[r2SCAN ΔSCF on r2SCAN+rVV10 geometries] low-cristobalite SiO2 (101) facet carrying trimethylsilyloxy groups at 2.4/nm² and OH at 2.4/nm², C atom (in a molecule with no bond to the surface; bonded to 3 H and N; one of 4 alike) of intact adsorbed Mo(NtBu)2(NMe2)2, at a coverage of 0.61/nm² (remark: its lab check passed, but had no case like this; one of several forms of this termination): core-level C 1s binding energy (from the vacuum level of the adsorbate-free surface, calibrated to one measured line) = 289.91 eV
[PBEsol ΔSCF on r2SCAN+rVV10 geometries] clean C54-TiSi2(001), C atom (in C9H17N2Zr; bonded to 3 H and N; one of 4 alike) of reacted ZrCp(NMe2)3 (split into C9H17N2Zr (on Si and Ti) and C2H6N (on Ti)), at a coverage of 0.64/nm² (remark: its lab check passed, but had no case like this; the thin slab distorts; the surface is metastable, as it has a lower form; other products may be lower): core-level C 1s binding energy (from the Fermi level, calibrated to one measured line) = 285.46 eV
[PBEsol ΔSCF on r2SCAN+rVV10 geometries] clean (100)-oriented TiN surface, C atom (bonded to 2 H, N and C; C-N 1.45 Å, C-C 1.53 Å) of intact adsorbed Hf(NEtMe)4, at a coverage of 0.56/nm² (remark: its lab check passed, but had no case like this; the hole is probably overscreened in this small cell; a charge-transfer final state, so the main line may lie higher): core-level C 1s binding energy (from the Fermi level, calibrated to one measured line) = 286.85 eV
[r2SCAN ΔSCF on r2SCAN+rVV10 geometries] hydroxylated monoclinic HfO2(-111), with 2.3 terminal OH, 2.3 bridging OH and 2.3 H2O per nm², C atom (in C6H18N3Sn; bonded to 3 H and N; one of 6 alike) of the adsorbed product of the step O-H* + Sn(NMe2)4 → O-Sn(NMe2)3* + HNMe2, coverage 0.76 per nm² (remark: its lab check passed, but had no case like this; the product may have lower forms): core-level C 1s binding energy (from the vacuum level of the adsorbate-free surface, calibrated to one measured line) = 289.86 eV
[PBEsol ΔSCF on r2SCAN+rVV10 geometries] surface-hydroxylated (0001) α-Al2O3 (areal density of bridging OH = 15.3 nm⁻²), C atom (bonded to 2 H, N and C) of intact adsorbed AlH3(NEtMe2), at a coverage of 0.73/nm² (remark: its lab check passed, but had no case like this): core-level C 1s binding energy (from the vacuum level of the adsorbate-free surface, calibrated to one measured line) = 290.90 eV
[r2SCAN ΔSCF on r2SCAN+rVV10 geometries] bare β-Ga2O3(010), C atom (bonded to H and 2 C; one of 4 alike) of intact adsorbed HfCp(NMe2)3, coverage 0.73 per nm² (remark: its lab check passed, but had no case like this; the surface is metastable, as it has a lower form; partly dissociated, with a bond stretched by over 18%; a bond of the surface opens): core-level C 1s binding energy (from the vacuum level of the adsorbate-free surface, calibrated to one measured line) = 289.28 eV
[PBEsol ΔSCF on r2SCAN+rVV10 geometries] (2×2)-O_hcp/Ru(0001) at θ_O = 0.25, C atom (in C4H11NSi; bonded to 2 H, N and C; one of 2 alike) of reacted SiH3(NEt2) (split into C4H11NSi (on O and Ru) and 2 × H (on Ru)), at a coverage of 0.99/nm² (remark: its lab check passed, but had no case like this; other products may be lower): core-level C 1s binding energy (from the Fermi level, calibrated to one measured line) = 285.30 eV
[PBEsol ΔSCF on r2SCAN+rVV10 geometries] bare Co(0001) surface, C atom (bonded to 4 C) of intact adsorbed tBuCOOH, at a coverage of 1.19/nm² (remark: its lab check passed, but had no case like this; the hole is probably overscreened in this small cell; a charge-transfer final state, so the main line may lie higher): core-level C 1s binding energy (from the Fermi level, calibrated to one measured line) = 286.12 eV
[r2SCAN ΔSCF on r2SCAN+rVV10 geometries] bare Pt(111) surface, C atom (in C9H15Pt; bonded to 3 H and Pt; 5.7 Å above the adsorbate-free surface's top heavy atom) of the adsorbed product of the step Pt(MeCp)Me3 → C9H15Pt* + H* (Pt(MeCp)Me3 dissociates at a C-H bond of the ring's methyl), at a coverage of 0.94/nm² (remark: its lab check passed, but had no case like this; the program warned about the relaxation's electronic state; the product may have lower forms; a charge-transfer final state, so the main line may lie higher): core-level C 1s binding energy (from the Fermi level, calibrated to one measured line) = 283.84 eV
[HSE06 ΔSCF on r2SCAN+rVV10 geometries] β-Si3N4(10-10) slab terminated by 4.5 NH2 and 4.5 NH per square nanometer of surface, C atom (bonded to 3 H and In; C-In 2.21 Å; one of 2 alike) of intact adsorbed InMe3, at a coverage of 0.76/nm² (remark: its lab check passed, but had no case like this): core-level C 1s binding energy (from the vacuum level of the adsorbate-free surface, calibrated to one measured line) = 287.67 eV
[HSE06 ΔSCF on r2SCAN+rVV10 geometries] clean hexagonal La2O3(0001), C atom (bonded to O and Mo, and to O of the surface) of intact adsorbed Mo(CO)6, at a coverage of 0.83/nm² (remark: its lab check passed, but had no case like this; a bond of the surface opens; a little less sure, as it converged slowly): core-level C 1s binding energy (from the vacuum level of the adsorbate-free surface, calibrated to one measured line) = 291.58 eV
[RPBE ΔSCF on r2SCAN+rVV10 geometries] bare Mo(110), C atom (bonded to H and 2 C, and to 3 Mo of the surface) of intact adsorbed RuCp2, coverage 0.89 per nm² (remark: its lab check passed, but had no case like this; partly dissociated, with a bond stretched by over 18%): core-level C 1s binding energy (from the Fermi level, calibrated to one measured line) = 284.43 eV
[PBEsol ΔSCF on r2SCAN+rVV10 geometries] buckled-dimer Si0.5Ge0.5(100)p(2×2) surface without adsorbates, C atom (in C8H13Pt; bonded to H and 2 C; C-C 1.37 to 1.42 Å) of reacted Pt(MeCp)Me3 (split into C8H13Pt (on Ge and Si) and CH3 (on Si)), at a coverage of 0.82/nm² (remark: its lab check passed, but had no case like this; one random arrangement of the alloy; other products may be lower; less sure, as electrons probably drifted into a level that the hole pulls down): core-level C 1s binding energy (from the vacuum level of the adsorbate-free surface, calibrated to one measured line) = 289.29 eV
[HSE06 ΔSCF on r2SCAN+rVV10 geometries] hydroxylated monoclinic ZrO2(-111) surface (4.5 bridging OH/nm²), C atom (in C6H16HfN2; bonded to 2 H, N and C; one of 2 alike) of the adsorbed product of the step O-H* + O-Hf(NEtMe)3* → (O)2Hf(NEtMe)2* + HNEtMe (earlier: Hf(NEtMe)4 binds at O-H and loses NEtMe as HNEtMe), at a coverage of 0.75/nm² (remark: its lab check passed, but had no case like this; the product may have lower forms): core-level C 1s binding energy (from the vacuum level of the adsorbate-free surface, calibrated to one measured line) = 290.05 eV
[PBEsol ΔSCF on r2SCAN+rVV10 geometries] bare W(110) surface, C atom (bonded to 3 C and Ru, and to W of the surface) of intact adsorbed (2,4-dimethylpentadienyl)(ethylcyclopentadienyl)ruthenium, at a coverage of 0.88/nm² (remark: its lab check passed, but had no case like this; partly dissociated, with a bond stretched by over 18%): core-level C 1s binding energy (from the Fermi level, calibrated to one measured line) = 285.09 eV
[r2SCAN ΔSCF on r2SCAN+rVV10 geometries] Si(100)-(2×1) with every dimer capped by one OH and one H, the OH groups aligned on one side of the row, C atom (in a molecule with no bond to the surface; bonded to 3 H and Si; one of 6 alike) of intact adsorbed SiMe3(NHSiMe3), at a coverage of 0.85/nm² (remark: its lab check passed, but had no case like this; the surface is metastable, as it has a lower form): core-level C 1s binding energy (from the vacuum level of the adsorbate-free surface, calibrated to one measured line) = 288.91 eV
[RPBE ΔSCF on r2SCAN+rVV10 geometries] bare Al(111) surface, C atom (bonded to 3 H and N; one of 2 alike) of intact adsorbed SiH3(NMe2), at a coverage of 0.91/nm² (remark: its lab check passed, but had no case like this; the hole is probably overscreened in this small cell): core-level C 1s binding energy (from the Fermi level, calibrated to one measured line) = 286.44 eV
[PBEsol ΔSCF on r2SCAN+rVV10 geometries] Ge(100)-(2×1), with one OH and one H on each dimer, and every OH on the same side of the row, C atom (in C8H25HfN4; bonded to 3 H and N; C-N 1.48 Å; one of 4 alike) of reacted Hf(NMe2)4 (turned into C8H26HfN4O (with H2O from the slab, on Ge and O)), coverage 0.78 per nm² (remark: its lab check passed, but had no case like this; other products may be lower): core-level C 1s binding energy (from the vacuum level of the adsorbate-free surface, calibrated to one measured line) = 289.82 eV
[r2SCAN ΔSCF on r2SCAN+rVV10 geometries] bare Cu(111), C atom (bonded to O and Ni) of intact adsorbed Ni(CO)4, coverage 1.14 per nm² (remark: its lab check passed, but had no case like this): core-level C 1s binding energy (from the Fermi level, calibrated to one measured line) = 286.66 eV
[r2SCAN ΔSCF on r2SCAN+rVV10 geometries] adsorbate-free cubic-phase TaN(100) with structural distortion, C atom (bonded to 3 H and Al, and to Ta of the surface) of intact adsorbed AlMe2(OiPr), at a coverage of 0.65/nm² (remark: its lab check passed, but had no case like this; the thin slab distorts; the surface is metastable, as it has a lower form; the slab is probably too thin, so it may be 0.4 eV off): core-level C 1s binding energy (from the Fermi level, calibrated to one measured line) = 284.66 eV
[r2SCAN ΔSCF on r2SCAN+rVV10 geometries] bare Ir(111) surface, C atom (in C7H9; bonded to H and 2 C, and to Ir of the surface; C-C 1.44 to 1.48 Å, C-surface Ir 2.19 Å; one of 3 alike) of the adsorbed product of the step Ru(EtCp)2 → Ru(EtCp)* + EtCp*, at a coverage of 0.98/nm² (remark: its lab check passed, but had no case like this; the product may have lower forms): core-level C 1s binding energy (from the Fermi level, calibrated to one measured line) = 284.21 eV
[PBEsol ΔSCF on r2SCAN+rVV10 geometries] clean (111)-oriented Cu2O surface, C atom (in CH3; bonded to 3 H, and to O of the surface) of reacted AlMe2(OiPr) (split into C4H10AlO (on Cu and O) and CH3 (on O)), at a coverage of 0.81/nm² (remark: its lab check passed, but had no case like this; another termination may be more stable; the surface is metastable, as it has a lower form; includes a rearrangement of the slab; other products may be lower; less sure, as electrons probably drifted into a level that the hole pulls down): core-level C 1s binding energy (from the vacuum level of the adsorbate-free surface, calibrated to one measured line) = 291.33 eV